Computed values

iridium platinum boride IrPtB in P2₁/m | r²SCAN | plasma frequency: 6.98 eV | rms Fermi velocity: 8.23 ×10⁵ m/s | resistivity times mean free path: 8.78 ×10⁻¹⁶ Ω m² | lowest plasma frequency: 6.24 eV | highest plasma frequency: 8.16 eV | resistivity times mean free path along best axis: 6.44 ×10⁻¹⁶ Ω m²